crystal & system & theory & remark & energy of the non-flat (heaped or upright) geometry referenced to the flat-lying geometry [eV] \\
\hline
zinc cluster containing 3 atoms, supported on copper(111) & no reaction with the surface & GGA-PBEsol & the same calculation in r2SCAN+rVV10 missed its lab check; the heaped form may be barely stable, or a saddle & 1.17 \\
manganese cluster containing 5 atoms, supported on silver(111) & no reaction with the surface & GGA-PBEsol & the same calculation in r2SCAN+rVV10 missed its lab check & 0.15 \\